| compound | space group | functional | remark | energy of mixing from Fe5ZnO8 and Co5ZnO8 in the F-43m structure [meV/atom] |
|---|---|---|---|---|
| orthorhombic Fe2Co3ZnO8 | Imm2 | RPBE | doubtful: it includes the strain energy of another functional's geometry | 11.36 |